- 2H-TaS2, -1.5% uniaxial strain along [11-20]: BEEF-vdW average DOS within approximately ±0.2 eV of the Fermi level 0.796 states/eV per atom, total energy per atom referenced to zero strain 2.479 meV atom⁻¹, uniaxial stress σ (positive in tension) -2.497 GPa
- cubic Sr3YO (strontium yttrium oxide) [Pm-3m]: DFT (PBEsol) average DOS within approximately ±0.2 eV of the Fermi level 1.037 states/eV per atom, G_Hill 14.75 GPa, Young's modulus E in the Hill approximation 38.22 GPa, C11 37.52 GPa, C12 28.05 GPa, C44 30.05 GPa
- cubic Zr-Nb compound ZrNb3 [Fm-3m]: HSE06 hybrid DFT average DOS within approximately ±0.2 eV of the Fermi level 1.323 states/eV per atom, ⟨vF⟩ 5.487 10⁵ m/s
- MnFe2Si [Fm-3m], +1.6% biaxial strain in the (110) plane, other dimensions held: DFT-LDA average DOS within approximately ±0.2 eV of the Fermi level 1.019 states/eV per atom, ⟨vF⟩ 1.319 10⁵ m/s, spin polarization P close to the Fermi level 96.44 %, maximum local spin moment 2.349 Bohr magnetons
- ScPt2Ga [P63/mmc]: DFT (PBEsol) average DOS within approximately ±0.2 eV of the Fermi level 0.566 states/eV per atom, G_Hill 49.55 GPa, Young's modulus E in the Hill approximation 135.3 GPa, C11 240.3 GPa, C12 157.1 GPa, C13 117.2 GPa
- trigonal Ga4N3As [P3m1]: MVS average DOS within approximately ±0.2 eV of the Fermi level 0.056 states/eV per atom
- cubic Ba2ZrTaO6 (barium zirconium tantalum oxide) [Fm-3m]: rMS-RPBEl average DOS within approximately ±0.2 eV of the Fermi level 0.201 states/eV per atom
- Ta6Te3S [Amm2], -3% uniaxial strain along [010], other dimensions held: vdW-DF average DOS within approximately ±0.2 eV of the Fermi level 0.579 states/eV per atom
- ZrGe2 [Fddd]: AM05 average DOS within approximately ±0.2 eV of the Fermi level 0.337 states/eV per atom
- LaCoZnGa2 [I-4m2]: PBEsol+SOC average DOS within approximately ±0.2 eV of the Fermi level 0.972 states/eV per atom, maximum local spin moment 1.137 Bohr magnetons, maximum absolute local orbital moment 0.142 Bohr magnetons
- orthorhombic Mn-Fe-Ga compound MnFe2Ga3 [Cmmm]: DFT (PBEsol) average DOS within approximately ±0.2 eV of the Fermi level 0.873 states/eV per atom, spin polarization P close to the Fermi level -5.63 %, G_Hill 62.12 GPa, Young's modulus E in the Hill approximation 157.4 GPa, maximum local spin moment 2.243 Bohr magnetons, Poisson's ratio νH in the Hill approximation 0.267
- tetragonal Fe-Ir compound Fe4Ir [I4/m], +3% uniaxial strain along [110]: DFT (PBEsol) average DOS within approximately ±0.2 eV of the Fermi level 0.957 states/eV per atom, spin polarization P close to the Fermi level 3.73 %, maximum local spin moment 2.489 Bohr magnetons, total energy per atom referenced to zero strain 5.999 meV atom⁻¹, uniaxial stress σ (positive in tension) 5.276 GPa
- monoclinic Zr4P2Se3S [Pm], -1.5% uniaxial strain along [100]: r2SCAN+D3(BJ) (remark: doubtful) average DOS within approximately ±0.2 eV of the Fermi level 0.332 states/eV per atom
- trigonal BaSbAs [P3m1]: WC average DOS within approximately ±0.2 eV of the Fermi level 0.194 states/eV per atom
- tetragonal Ni-Cu-In compound NiCuIn4 [P4/mmm], at 3 GPa: DFT (PBEsol) average DOS within approximately ±0.2 eV of the Fermi level 0.338 states/eV per atom
- orthorhombic Sc-Rh-Cu-Au compound ScRhCuAu [Pmmm], on the lattice of ScRhPtAu: rev-vdW-DF2 average DOS within approximately ±0.2 eV of the Fermi level 0.198 states/eV per atom, ⟨vF⟩ 5.377 10⁵ m/s
- tetragonal W-Al compound W2Al [I4/mmm], on the lattice of V2Al: DFT (PBEsol) average DOS within approximately ±0.2 eV of the Fermi level 0.824 states/eV per atom, ⟨vF⟩ 3.386 10⁵ m/s
- orthorhombic V-Fe compound V5Fe [Cmmm]: r2SCAN meta-GGA average DOS within approximately ±0.2 eV of the Fermi level 0.974 states/eV per atom
- orthorhombic Zr-Rh-Pd-Pt compound ZrRhPdPt [Pmmm]: r2SCAN meta-GGA average DOS within approximately ±0.2 eV of the Fermi level 0.742 states/eV per atom, ⟨vF⟩ 3.447 10⁵ m/s
- YGa2Ge2 [P-3m1], on the lattice of YAl2Ge2: PBEsol+SOC average DOS within approximately ±0.2 eV of the Fermi level 0.357 states/eV per atom
- epsilon1-Cu3Ge [Pmmn]: DFT-LDA average DOS within approximately ±0.2 eV of the Fermi level 0.276 states/eV per atom
- orthorhombic Zr2HgN (zirconium mercury nitride) [Cmcm]: HSE06 hybrid DFT average DOS within approximately ±0.2 eV of the Fermi level 0.402 states/eV per atom
- tetragonal Ni2CuSi (nickel copper silicide) [I4/mmm]: SCAN average DOS within approximately ±0.2 eV of the Fermi level 0.496 states/eV per atom, ⟨vF⟩ 5.322 10⁵ m/s
- InGaSb2 [C222]: DFT-LDA average DOS within approximately ±0.2 eV of the Fermi level 0.394 states/eV per atom, ⟨vF⟩ 10.55 10⁵ m/s
- hexagonal Ni2Ge (nickel germanide) [P6_3/mmc], +0.5% biaxial strain in the (11-20) plane: r2SCAN+rVV10 average DOS within approximately ±0.2 eV of the Fermi level 0.582 states/eV per atom, total energy per atom referenced to zero strain 0.497 meV atom⁻¹, direction-averaged in-plane stress σip (positive for tension) 1.226 GPa
- D019 WCo3, -1% biaxial strain in the (0001) plane: r2SCAN+rVV10 average DOS within approximately ±0.2 eV of the Fermi level 0.595 states/eV per atom, spin polarization P close to the Fermi level 17.49 %, maximum local spin moment 0.705 Bohr magnetons, total energy per atom referenced to zero strain 4.697 meV atom⁻¹, direction-averaged in-plane stress σip (positive for tension) -6.965 GPa
- hexagonal Ir3Ni3Ge2Si [P-62m]: DFT-LDA average DOS within approximately ±0.2 eV of the Fermi level 0.565 states/eV per atom
- orthorhombic Co-Ni compound Co4Ni [Immm], +2.4% biaxial strain in the (100) plane, other dimensions held: r2SCAN meta-GGA average DOS within approximately ±0.2 eV of the Fermi level 0.889 states/eV per atom, spin polarization P close to the Fermi level -68.10 %, maximum local spin moment 2.013 Bohr magnetons, total energy per atom referenced to zero strain 18.79 meV atom⁻¹, direction-averaged in-plane stress σip (positive for tension) 11.00 GPa
- orthorhombic Mo-Pt compound MoPt5 [Cmmm], on the lattice of FePt5: SOGGA11 average DOS within approximately ±0.2 eV of the Fermi level 1.062 states/eV per atom
- EuGe2-type BaSi2, +1.8% shear strain between [0001] and [1-100]: r2SCAN meta-GGA average DOS within approximately ±0.2 eV of the Fermi level 0.280 states/eV per atom, ⟨vF⟩ 5.685 10⁵ m/s, direction-averaged Drude plasma frequency 3.402 eV, mean ρ0 × λ over crystal directions 28.45 10⁻¹⁶ Ω m², total energy per atom referenced to zero strain 1.319 meV atom⁻¹, tangential stress 0.907 GPa
- rhombohedral CdPbPAs [R3m]: r2SCAN+SOC average DOS within approximately ±0.2 eV of the Fermi level 0.120 states/eV per atom
- InGa3Sb2As2 [R3m]: vdW-DF2 average DOS within approximately ±0.2 eV of the Fermi level 0.066 states/eV per atom